Task: estimate the r²SCAN result for the (11-20) surface of Zr5ZnSn3 [P63/mcm].
Answer: work function φ 4.18 eV

Task: estimate the HSE06 result for sulvanite-type copper tantalum telluride.
Answer: computed direct band gap 2.25 eV and computed fundamental gap including spin–orbit effects 1.60 eV